With r²SCAN, we obtain for NbAu2 on CdS(0001) an interface energy of 0.79 J/m².
With r²SCAN, we obtain for Tl on CdSe(10-10) an interface energy of 0.09 J/m².
With r²SCAN, we obtain for the RhIn/CdSe(0001) metal-semiconductor junction an interface energy of 0.57 J/m².
With r²SCAN, we obtain for the Ta5B6/InP(110) metal-semiconductor junction an interface energy of 1.77 J/m².
With r²SCAN, we obtain for the Zr2Ga/AlN(0001) metal-semiconductor junction an interface energy of 1.53 J/m².
With r²SCAN, we obtain for the VIr/GaSb(110) metal-semiconductor junction an interface energy of 1.07 J/m².
Calculations on the ScSi/AlN(0001) metal-semiconductor junction with r²SCAN yield an interface energy of 1.92 J/m².
With r²SCAN, we obtain for the TiRh3/AlP(110) metal-semiconductor junction an interface energy of 0.32 J/m².